Within r2SCAN on r2SCAN+rVV10 geometries, a C atom (bonded to 3 H and N; one of 3 alike) of intact adsorbed NMe3 on hydroxylated monoclinic HfO2(-111), with 2.3 terminal OH and 2.3 bridging OH per nm² (coverage 0.76 per nm²) is found to have a C Bader charge (ground state) of 0.27 e, a final-state Bader charge of C, including the core-hole charge of -0.83 e, an adsorbate Bader electron gain in the core-hole state (overstates charge transfer) of 0.12 and an initial-state C 1s CLS range over like atoms (max − min) of 0.19 eV.

Iron on a lattice site in diamond cubic Si (Fd-3m) (charge 0, spin 2, about Cs symmetry, nucleus: Si with 4 Si at 2.35 to 2.36 Å, 5.94 Å from the atom with the most spin, mean of 2 alike) was studied in PBEsol on HSE06 geometries (remark: not a gapped ground state in this method; the isotropic part lacks core polarization), where its Si-29 contact hyperfine constant equals -4.17 MHz and its anisotropic part b of the silicon-29 hyperfine interaction (where A∥ = a + 2b) equals -0.78 MHz.

Within DD-r2SCAN, zinc incorporated on the aluminum sublattice in wurtzite AlN (P63mc) (in its lowest form at each charge) (remark: not checked against measurements) is found to have a minimum principal component of the elastic dipole tensor, charge state -1, Fermi level at the valence band maximum (positive for expansion) of -0.1 eV, a middle of the three eigenvalues of the elastic dipole P, charge state q = -1, Fermi level pinned at the VBM, P > 0 for expansion of 9.2 eV and a maximum principal elastic dipole, charge -1, E_F − E_VBM = 0 (positive for expansion) of 9.2 eV.

Within ωB97M-V//ωB97X-D3(BJ), gaseous TaF5(CO) (name: carbonylpentafluorotantalum) is found to have a Ta 5d character of the excess-electron orbital in the relaxed anion of 34 %, a C 2p character of the excess-electron orbital in the relaxed anion of 29 %, an O 2p character of the excess-electron orbital in the relaxed anion of 17 %, a F 2p character of the excess-electron orbital in the relaxed anion of 13 %, a residual weight of the relaxed anion's extra-electron orbital after projecting out the occupied free-atom shells of 7 % and an excess-electron orbital RMS radius (optimised anion) of 1.7 angstrom.

Palladium incorporated on the gallium sublattice in monoclinic Ga2O3 (in its lowest form at each charge) was studied in r2SCAN meta-GGA (remark: not checked against measurements), where its acceptor ionization energy (0/−1) equals 2.44 eV, its pressure coefficient of the (0/-1) transition level relative to the valence band maximum equals 28 meV/GPa and its pressure coefficient of E_C − ε(0/-1) equals 17 meV/GPa.

A surface Mo atom (bonded to 10 Mo, and to Si of the adsorbate; level with the adsorbate-free surface's top heavy atom; one of 2 alike) beside reacted Si(nPr)Cl3 (split into C3H7Si (on Mo) and 3 × Cl (on Mo)) on adsorbate-free Mo (110) facet (coverage 0.89 per nm²) was studied in r2SCAN+rVV10 (remark: other products may be lower), where its minimum Mo–Mo bond length equals 2.64 angstrom, its longest Mo-Mo bond distance equals 3.25 angstrom and its surface–adsorbate Mo–Si bond length equals 2.46 angstrom.

Within HSE06 hybrid DFT, interstitial H in a heterostructure of monoclinic HfO2(010) between W(110) electrodes (3.8 Å inside the electrode from interface 1, 9.4×10¹³ per cm²) (remark: one site in one model) is found to have a net atomic charge of H from Bader analysis of -0.57 e.

A surface Ru atom (bonded to 9 Ru, and to Cl of the adsorbate; level with the adsorbate-free surface's top heavy atom; one of 3 alike) beside reacted AlMe2Cl (split into CH3Al (on Ru), CH3 (on Ru) and Cl (on Ru)) on bare Ru(0001) (coverage 0.99 per nm²) was studied in PBEsol ΔSCF on r2SCAN+rVV10 geometries (remark: its lab check passed, but had no case like this; other products may be lower), where its Ru 3d5/2 core-level binding energy relative to E_F (calibrated against one experimental peak) equals 279.79 eV and its ΔBE(Ru 3d5/2) vs. the substrate peak equals -0.21 eV.

Within ωB97M-V//ωB97X-D3(BJ), the gas-phase dissociative ionization e⁻ + CHF2CN → CHF2⁺ + CN + 2 e⁻ (parent molecule: difluoroacetonitrile) is found to have a thermochemical reaction threshold ΔE(0 K) of 13.66 eV.

Within ωB97M-V//ωB97X-D3(BJ), the gas-phase dissociative ionization e⁻ + SeBr2 → SeBr⁺ + Br + 2 e⁻ (remark: not checked against measurements) is found to have a thermochemical reaction threshold ΔE(0 K) of 11.02 eV.

Within transition-state theory on ωB97M(2)//PBE0-D3(BJ) with Lindemann falloff, the gas-phase reaction Si(CH3)3(N(C(CH3)(NCH3))(CH3)) → Si(CH2)(CH3)(N(C(CH3)(NCH3))(CH3)) + CH4 (remark: the same calculation in ωB97M-V missed its lab check on main-group rates) is found to have a log10 of the pressure-dependent rate constant in s⁻¹ at 300 °C and 100 Pa of N2 of -16.8.

Within HSE06 hybrid DFT, Ag on Zn's site in wurtzite ZnO (P63mc) (net spin 1 μB at charge 0 and 0 μB at charge -1) (remark: such values missed their lab check) is found to have a Franck–Condon shift d_FC in charge state 0, from the geometry of charge state -1 of 0.68 eV, a Huang–Rhys factor in charge state 0, starting from the geometry of charge state -1 of 16, an effective mode energy in charge state 0, one-dimensional 0/-1 configuration coordinate of 37 meV, a Franck–Condon shift d_FC in charge state -1, from the geometry of charge state 0 of 0.79 eV, a Huang–Rhys factor in charge state -1, starting from the geometry of charge state 0 of 20 and an effective mode energy in charge state -1, one-dimensional 0/-1 configuration coordinate of 35 meV.